Simulation summary

At the r2SCAN level, the complex formed by a Ti atom occupying a Si lattice site and C on the Si site in 4H-SiC (P6₃mc) (4H polytype, charge 0, C1 symmetry, local vibrational mode: the 4th highest of 5 found about its light atoms, mostly of atoms other than the defect's C, in a phonon gap) (remark: its lab check passed, but had no case like this; the defect has a further local mode, which wasn't calculated) shows a harmonic isotopic shift Δν relative to ¹²C on ¹³C labeling of the defect's C atom of -1.0 cm^-1 and a Δω_harm (¹²C→¹³C, one C at 1.63 Å from defect C) of -10.6 cm^-1.